| Compound | Case | Functional | q_IAO(Ti) [e] | Intrinsic atomic orbital charge on the phenolate ligand [e] | Average OH ligand charge (IAO) [e] | IAO partial charge on the oxo oxygen [e] | IAO partial charge of the most positively charged hydrogen atom [e] |
|---|---|---|---|---|---|---|---|
| [TiO(C6H5O)(OH)3]2− in water | distorted square pyramidal, singlet, ligand bound by 1 phenolic O; ligand, in any protonation state: phenolate | ωB97M-V/SMD//B3LYP-D4 with no outer waters | 1.39 | -0.69 | -0.60 | -0.90 | 0.373 |